Calculated properties

Calculations on CsRbMg2H6 (space group Fm-3m, No. 225) with r²SCAN yield a formation enthalpy of -0.30 eV/atom.